According to DD-PBE0 on HSE06 geometries, Sc on Mg's site next to a vacancy of O in MgO (Fm-3m) (charge 0, spin 1/2, about C2v symmetry, nucleus: Mg with 5 O at 2.10 to 2.12 Å, 4.08 Å from the atom with the most spin) (remark: the isotropic part lacks core polarization) has an isotropic HFCC of magnesium-25 of 6.74 MHz and a b(²⁵Mg) = (A∥ − a)/2 of 0.28 MHz. At the DD-PBE0 on HSE06 geometries level, zirconium-site magnesium next to a vacancy on the oxygen sublattice in monoclinic zirconium oxide (charge +1, spin 1/2, on the O site with 3 Zr at a mean 2.09 Å, about C1 symmetry, nucleus: Mg with 6 O at 2.06 to 2.19 Å, part of the defect, 2.19 Å from the atom with the most spin) (remark: this charge is never the stable one; the isotropic part lacks core polarization) shows an isotropic HFCC of magnesium-25 of 2.42 MHz and a b(²⁵Mg) = (A∥ − a)/2 of -0.33 MHz.